First-principles data

r²SCAN predicts that rhombohedral intermetallic Nb₂Fe₃Co in No. 166 has a magnetization M of 1.6 Bohr magnetons per atom.